Calculated properties

In5Bi2Te in Cm by r2SCAN, with independent particles => imaginary part of the film's refractive index at 248 nm 2.39, n (film, λ = 248 nm) 0.83
Sr2GeTe2S2 in P21/m, monoclinic by r2SCAN+rVV10 with the gap of HSE06, with independent particles => imaginary part of the film's refractive index at 248 nm 1.43, n (film, λ = 248 nm) 3.02
KCu4As2 in R-3m, rhombohedral by r2SCAN+rVV10, with independent particles => imaginary part of the film's refractive index at 248 nm 1.84, n (film, λ = 248 nm) 2.01
V3Te in Pm-3n, cubic by r2SCAN, with independent particles => imaginary part of the film's refractive index at 248 nm 2.07, n (film, λ = 248 nm) 1.56
shandite Rh3Sn2S2 in R-3m, rhombohedral by r2SCAN+rVV10, with independent particles => imaginary part of the film's refractive index at 248 nm 2.32, n (film, λ = 248 nm) 1.99
ScPdSi in Pnma, orthorhombic by r2SCAN, with independent particles => imaginary part of the film's refractive index at 248 nm 2.14, n (film, λ = 248 nm) 2.15
La4Ni2InB6 in Cmmm, orthorhombic by r2SCAN, with independent particles => imaginary part of the film's refractive index at 248 nm 2.04, n (film, λ = 248 nm) 1.71
ScZrRu2 in Fm-3m, cubic by r2SCAN, with independent particles => imaginary part of the film's refractive index at 248 nm 3.11, n (film, λ = 248 nm) 2.07
Ca4Hg3Bi in I4/mmm, tetragonal by r2SCAN, with independent particles => imaginary part of the film's refractive index at 248 nm 1.72, n (film, λ = 248 nm) 1.33
Ti2Bi in I4/mmm, tetragonal by r2SCAN, with independent particles => imaginary part of the film's refractive index at 248 nm 2.86, n (film, λ = 248 nm) 2.21
MgNi2Ge2 in I4/mmm by r2SCAN, with independent particles => imaginary part of the film's refractive index at 248 nm 2.11, n (film, λ = 248 nm) 1.71
Ni3ZnB2 in C2/m, monoclinic by r2SCAN, with independent particles => imaginary part of the film's refractive index at 248 nm 2.06, n (film, λ = 248 nm) 2.22